When ThUCu2Ga6 intermetallic (P4mm) is calculated with GGA-PBE, the max. atomic moment is 2.39 Bohr magnetons, the saturation magnetization is 0.18 T, the Fermi-level spin polarization magnitude is 61 % and the energy gain of the FM state over the most stable alternative spin configuration is 4 meV per magnetic atom. When LiV3S4 (P-3m1) is calculated with r²SCAN, the max. atomic moment is 2.15 Bohr magnetons, the saturation magnetization is 0.00 T and the Fermi-level spin polarization magnitude is 0.0 %. We ran GGA-PBEsol on KTiSe2 (potassium titanium selenide) (R-3m) (remark: the magnetic order is undecided) and found that its max. atomic moment is 0.68 Bohr magnetons, its saturation magnetization is 0.11 T, its Fermi-level spin polarization magnitude is 37 % and its energy gain of the FM state over the most stable alternative spin configuration is 1 meV per magnetic atom. We ran r²SCAN on Np3Ir2Ga9 intermetallic (Imm2) and found that its max. atomic moment is 3.63 Bohr magnetons, its saturation magnetization is 0.00 T, its Fermi-level spin polarization magnitude is 0.0 % and its energy gain of the FM state over the most stable alternative spin configuration is -18 meV per magnetic atom.